| formula | space group | system | observed | method | result |
|---|---|---|---|---|---|
| InGa5Al2Sb8 | P1 | neutral In-on-Al antisite (site 1 of 2), 32-atom cell | - | DFT-PBEsol | calculated energy gap between occupied and unoccupied states 0.017 eV |
| tetragonal hafnium oxide | - | Ce substituting for Hf, 1-in-8 replacement | HfO2 (phase not stated): band gap = 5.6 eV (approximate, gate dielectric) | DFT (r2SCAN) | calculated width of the largest electronic gap close to EF 2.367 eV; calculated energy gap between occupied and unoccupied states 2.367 eV |
| Sc5Ge3 | P63/mcm | - | - | DFT (r2SCAN) | electronic density of states near the Fermi level (within about 0.4 eV) 0.579 states/eV per atom |
| Co₂Ni₃Si₁₀ | I4/mmm, tetragonal | Ge substituting for Si (site 1 of 3), Ge doping level: 10% | - | DFT (LDA) | electronic density of states near the Fermi level (within about 0.4 eV) 0.195 states/eV per atom |